Simulation summary

O-precovered Ru(0001) (11.8 × 10¹⁴ O cm⁻²): H2* → 2 H*, surface cell area 1.02 nm²
functional: harmonic transition-state theory on r2SCAN+rVV10//rev-vdW-DF2
remark: the same calculation in rev-vdW-DF2 missed its lab check on clean surfaces' barriers
base-10 logarithm of the per-site reverse rate constant in s⁻¹ at 300 °C and unit coverages: 9.2
log₁₀ of the reaction probability per gas-surface collision at 300 °C, without blocking by the layer: -1.8